Calculations on MnCrS2 [P-4m2] with r²SCAN yield a density of 3.45 g/cm³, an energy above competing phases of 131 meV/atom, a cohesive energy of 4.04 eV/atom and a states at Fermi level of 0.45 per eV per atom.
Calculations on SnHgCa [No. 194] with r²SCAN yield a density of 7.26 g/cm³, an energy above competing phases of 75 meV/atom, a cohesive energy of 2.46 eV/atom and a states at Fermi level of 0.20 per eV per atom.